| Formula | System | Functional | Remark | Equilibrium defect charge state across the full band gap of GaN [e] |
|---|---|---|---|---|
| Ca_Ga near the Si3N4/GaN polar-face interfaces | 3.0 Å into the GaN from interface 1, the Ga face, (0001), of GaN against Si3N4 | r2SCAN | one site in one model; shallow levels aren't counted | -1 |
| N3≡Ga• + OH near the polar-face SiO2/GaN interface | 0.7 Å into the GaN from interface 1, the Ga face, (0001), of GaN against SiO2 | r2SCAN | one site in one model; shallow levels aren't counted; a lower structure may be missing; the passivant also bonds to other atoms; its depth differs with its charge | 0.00 |
| Al-on-Ga substitution close to the interface of a pseudomorphic Al0.25Ga0.75N layer on GaN(0001) | 1.0 Å into the GaN from interface 1, the Ga face, (0001), of GaN against Al0.25Ga0.75N, at a site bonded to 4 N | HISS | one site in one model; shallow levels aren't counted | 0.00 |
| near-interfacial oxygen vacancy in the Al2SiO5/GaN(0001) system | 3.7 Å into the amorphous Al2SiO5 from interface 2, the N face, (000-1), of GaN against Al2SiO5, at a site bonded to 1 Al + 1 Si | r2SCAN | one site in one model; shallow levels aren't counted; includes a wider rearrangement of the stack; a lower structure may be missing | 2 |